Calculated properties

At the PBEsol+SOC level, Si replacing N (Si_N) (site 3 of 4) in Sr2NbN3 (space group C2/c) (1/12 substitution) shows a net spin magnetisation per cell of 1.004 μ_B, a maximum local spin moment of 0.186 μ_B and a max. abs. orbital moment on a single atom of 0.000 μ_B.

At the TASK level, Bi replacing Zr (Bi_Zr) (next to 2 S and 4 Se) in HfZr3S3Se5 (space group Cm) (1/6 substitution) (remark: doubtful) shows a net spin magnetisation per cell of 0.123 μ_B and a maximum local spin moment of 0.016 μ_B.

According to PBEsol, Si substituting for P (site 3 of 3) in Ga2Al4P3As3 (space group Cm) (1 in 6) (remark: doubtful: it relaxed to a cell whose proportions differ from the given one's by over 8%) has a net spin magnetisation per cell of 0.122 μ_B and a maximum local spin moment of 0.022 μ_B.

According to mBJ, a neutral Mg monovacancy (V_Mg) in Mg4HfSnO8 (space group F-43m) (28 atoms per supercell) has a net spin magnetisation per cell of 2 μ_B and a maximum local spin moment of 0.495 μ_B.

At the PBEsol level, a neutral vanadium-on-Te antisite defect in Cu3VS2Te2 (space group Cmm2) (32 atoms per supercell) shows a net spin magnetisation per cell of 4.998 μ_B and a maximum local spin moment of 2.924 μ_B.

According to PBEsol, Ga replacing Pt (Ga_Pt) in Sr2TiPtO6 (space group I4/m) (1/4 substitution) (remark: doubtful: the moment doesn't fit the electron count, so bands are partly filled on this k-mesh) has a net spin magnetisation per cell of 0.550 μ_B and a maximum local spin moment of 0.101 μ_B.

According to r²SCAN+rVV10, a neutral Cr monovacancy (V_Cr) in CrIr3 (space group P63/mmc) (24 atoms per supercell) (remark: doubtful) has a net spin magnetisation per cell of 4.427 μ_B.

At the PBEsol level, a neutral native N interstitial (N_i) in InAl7N8 (space group Cm) (32 atoms per supercell) (remark: doubtful: the cell isn't fully relaxed) shows a net spin magnetisation per cell of 1 μ_B and a maximum local spin moment of 0.349 μ_B.